r2SCAN+SOC gives KMnCl$_{3}$ (No. 62) a MAE density of 0.0029 MJ/m³ and a MCA energy of 0.0023 meV per magnetic atom.
r2SCAN+rVV10 with HSE06 band edges predicts that Sn on the As site ($\mathrm{Sn_{As}}$) in As$_{2}$TeSe$_{2}$ (No. 12) (site 4i at 0.12 0 0.43) has a number of unpaired electrons in the +1 charge state of 0.00.
r2SCAN+U shifted to the HSE06 gap predicts that Ac$_{2}$MnIrO$_{8}$ (No. 2) has a 589 nm absorption coefficient due to k-conserving transitions of 18 per μm.
r2SCAN+SOC gives Mn$_{6}$FeRu (No. 65) a MAE density of 0.53 MJ/m³, a MCA energy of 0.052 meV per magnetic atom, a μ₀H_a of 1.3 T, a magnetic hardness parameter √(K/(μ₀M_s²)) of 0.80 and a theoretical limit of the magnetic energy product (BH)_max of 210 kJ/m³.
HSE06 hybrid DFT predicts that Hf on the Ga site next to an O monovacancy ($\mathrm{Hf_{Ga}}$–$\mathrm{V_{O}}$) in beta-Ga$_{2}$O$_{3}$ (remark: Hf_Ga–v_O(+3) is lower with its parts further apart) has an association energy (positive means attraction) for Fermi level at the host's own trapped hole's level of -1.14 eV and an association energy (positive means attraction) for E$_{F}$ = E$_{v}$ + E$_{g}$/2 of -1.14 eV.
r2SCAN+rVV10 predicts that ordered Rb$_{3}$AuI$_{0.5}$Cl$_{1.5}$ (No. 12) has an Au-site V$_{zz}$ of 2.83 ×10²¹ V/m², an Au quadrupolar asymmetry parameter η$_{Q}$ of 0.25, an unsigned quadrupole coupling constant (QCC) of Au of 37.4 MHz and an Au NQR frequency ν$_{NQR}$ (highest line) of 18.9 MHz.
HSE06+SOC gives free carriers (electrons) in half-Heusler TiPtSn a Seebeck coefficient α for a doping density of 1e+18/cm³ at 900 K of -699 uV/K, a Seebeck coefficient α for a doping density of 1e+19/cm³ at 900 K of -585 uV/K, a Seebeck coefficient α for a doping density of 1e+20/cm³ at 900 K of -388 uV/K and a Seebeck coefficient α for a doping density of 1e+21/cm³ at 900 K of -202 uV/K.
r2SCAN+rVV10 gives the 193Ir Mössbauer spectrum of Ba2RuIrSi2 (P-4m2) an iridium quadrupole splitting Δ of 3.70 mm/s, an Ir-site V$_{zz}$ of 24.0 ×10²¹ V/m² and an Ir quadrupolar asymmetry parameter η$_{Q}$ of 0.00.
HSE06 hybrid DFT gives Cr on the Zr site ($\mathrm{Cr_{Zr}}$) in a-O$_{0.6667}$Zr$_{0.3333}$ (remark: this method missed its lab check; a learned potential made the glass) a standard deviation over sites of the vertical charge transition level above the VBM, charge 0 to +1 of 0.16 eV, a standard deviation over sites of the vertical charge transition level above the VBM, charge 0 to -1 of 0.37 eV, a standard deviation over sites of the vertical charge transition level above the VBM, charge -1 to 0 of 0.16 eV, a standard deviation over sites of the vertical charge transition level above the VBM, charge -1 to -2 of 0.17 eV and a standard deviation over sites of the vertical charge transition level above the VBM, charge -2 to -1 of 0.51 eV.
r2SCAN meta-GGA predicts that 197Au Mössbauer spectroscopy of ordered AuBSe$_{0.5}$S$_{1.5}$ (No. 5) has a gold quadrupole splitting Δ of 3.21 mm/s, an Au-site V$_{zz}$ of 30.2 ×10²¹ V/m² and an Au quadrupolar asymmetry parameter η$_{Q}$ of 0.11.
r2SCAN meta-GGA gives Cu$_{3}$AuIn (No. 74) an Au-site V$_{zz}$ of -7.82 ×10²¹ V/m², an Au quadrupolar asymmetry parameter η$_{Q}$ of 0.43, an unsigned quadrupole coupling constant (QCC) of Au of 103 MHz and an Au NQR frequency ν$_{NQR}$ (highest line) of 53.3 MHz.
r2SCAN+SOC predicts that Fe$_{4}$Ni$_{5}$Pt$_{2}$ (No. 12) has an orbital moment per Pt atom for M ∥ [−0.27 0 1] of 0.081 Bohr magnetons and a Pt orbital moment for magnetization along the b axis of 0.086 Bohr magnetons.